First-principles data

Task: estimate the rev-vdW-DF2 result for SrAg2GaIn [Imm2, no. 44].
Answer: density of states within about 0.2 eV of the Fermi level 0.501 states/eV per atom

Q: What does r²SCAN+rVV10 give for PbO [Pnma, no. 62] (biaxial ε∥ = -3%, (100) plane)?
A: The energy relative to the unstrained cell is 8.828 meV/atom.

Task: estimate the HSE06 hybrid DFT result for ordered Si0.5Ge0.25Sn0.25 [R-3m, no. 166].
Answer: volume 24.2 Å³/atom

Task: estimate the HSE06 hybrid DFT result for PbSi7 [Cmm2, no. 35] (remark: doubtful: it includes the strain energy of another functional's geometry).
Answer: formation energy 0.25 eV/atom

Task: estimate the HISS+SOC result for ordered PdTeI0.5Br1.5 [Pm, no. 6].
Answer: calculated smallest direct gap 0.968 eV

Q: What does MACE-MPA-0 (machine-learned potential) give for A15 Ta3Au (uniaxial ε_[001] = +1%, ε⊥ = 0) (remark: without LO-TO splitting)?
A: The highest zone-center phonon is 88 cm-1.

Task: estimate the r²SCAN+SOC result for Na2SnH6 [Fm-3m, no. 225].
Answer: volume 12.2 Å³/atom

Task: estimate the r2SCAN meta-GGA result for Hf4CoPd [P4/mmm] (remark: without LO-TO splitting).
Answer: highest zone-center phonon 180 cm-1

Q: What does GGA-PBEsol give for Pd10ZnAg [C2/m, no. 12]?
A: The lowest optical phonon at the zone centre (negative if imaginary) is 95.23 cm⁻¹.

Task: estimate the GGA-PBEsol result for CsLiMgS2 [I-4m2, no. 119].
Answer: elastic constant C13 15.67 GPa, elastic constant C33 41.32 GPa, elastic constant C44 13.33 GPa, Poisson's ratio (Hill average) 0.236, longitudinal speed of sound in a polycrystal 4.059 km/s and transverse speed of sound in a polycrystal 2.386 km/s

Task: estimate the r2SCAN meta-GGA result for Ba2Co3IrCu2 [Pm].
Answer: mean distance from Ir to its 6 nearest neighbours 2.464 Å and mean distance from Co to its 6 nearest neighbours 2.435 Å

Task: estimate the DFT-LDA result for MgZrCo [Cmcm, no. 63].
Answer: formation energy -0.21 eV/atom

Q: What does r²SCAN+D3(BJ) give for Hf2GeS4Se2 [Cm]?
A: The lattice constant a is 6.392 Å, the lattice constant b is 10.82 Å, the lattice constant c is 6.065 Å, the density is 5.667 g/cm³, the mean distance to the nearest neighbour is 2.407 Å and the β of the conventional cell is 90.79 °.

Q: What does GGA-PBEsol give for YCuNiP2 [I-4m2, no. 119] (remark: without LO-TO splitting)?
A: The highest zone-center phonon is 349 cm-1.

Q: What does GGA-PBEsol give for Cu2CdSnSe3S [Cm, no. 8]?
A: The formation energy is -0.36 eV/atom.

Task: estimate the GLLB-SC result for ordered Ba0.5Sr0.5Te [R3m, no. 160].
Answer: electron effective mass 0.50 m_e

Q: What does r2SCAN meta-GGA give for NaAlAsH [P6_3mc, no. 186]?
A: The volume is 18.6 Å³/atom.

Q: What does MACE-MPA-0 (machine-learned potential) give for L10 VIr [P4/mmm] (remark: without LO-TO splitting)?
A: The highest zone-center phonon is 218 cm-1.

Task: estimate the SevenNet-0 (machine-learned potential) result for ScAsS2 [C2/c] (remark: doubtful: it relaxed to a cell whose proportions differ from the given one's by over 8%; without LO-TO splitting).
Answer: highest zone-center phonon 303 cm-1

Task: estimate the r2SCAN meta-GGA result for Sc9Hf2Zr [Immm, no. 71].
Answer: volume 23.9 Å³/atom

Task: estimate the r2SCAN meta-GGA result for Ge2BiGaSe5 [Cm, no. 8].
Answer: hole mass (harmonic mean over directions) 0.495 m_e

Q: What does LDA (VWN) give for ScAgCuMg [F-43m, no. 216]?
A: The density of states within about 0.2 eV of the Fermi level is 0.697 states/eV per atom and the mean Fermi velocity is 5.002 10⁵ m/s.

Task: estimate the DFT-LDA result for O [P4_2/mnm, no. 136].
Answer: largest spin moment on one atom 0.577 μB

Q: What does GFN1-xTB (tight binding) give for TiS2 [P4_2/mnm, no. 136] (P = 2 GPa) (remark: doubtful: it relaxed to a cell whose proportions differ from the given one's by over 8%; without LO-TO splitting)?
A: The highest zone-center phonon is 390 cm-1.

Task: estimate the r²SCAN+rVV10 result for ordered CrIn0.5Ga0.5O4 [Imm2, no. 44].
Answer: density of states within about 0.4 eV of the Fermi level 0.297 states/eV per atom, spin polarisation near the Fermi level 99.82 % and largest spin moment on one atom 1.384 μB

Q: What does r2SCAN meta-GGA give for CoPdNi4 [Cmmm] (+2.25% biaxial strain in the (001) plane)?
A: The lattice constant a is 3.664 Å, the lattice constant b is 10.90 Å, the lattice constant c is 3.471 Å, the density is 9.586 g/cm³, the mean distance to the nearest neighbour is 2.465 Å and the shortest distance from Co to its first shell of neighbours is 2.523 Å.

Task: estimate the HSE06 hybrid DFT result for Ag2InBSe4 [I-4, no. 82].
Answer: calculated smallest direct gap 1.660 eV and hole mass (harmonic mean over directions) 0.664 m_e

Q: What does SevenNet-l3i5 (machine-learned potential) give for CoNi3Al2 [P2/m]?
A: The volume is 11.6 Å³/atom.

Q: What does GGA-PBEsol give for KMg4Sb3 [R-3m, no. 166] (remark: without LO-TO splitting)?
A: The highest zone-center phonon is 303 cm-1.

Q: What does GGA-PBEsol give for CsAcSeTe [R3m, no. 160] (uniaxial ε_[0001] = -2.4%, ε⊥ = 0)?
A: The lowest optical phonon at the zone centre (negative if imaginary) is 53.05 cm⁻¹.

Task: estimate the GGA-PBEsol result for Ag2ZnSnS3Se [Cm].
Answer: bulk modulus 63 GPa

Task: estimate the HSE06 hybrid DFT result for Pb3SSeTe [I4mm, no. 107].
Answer: volume 30.9 Å³/atom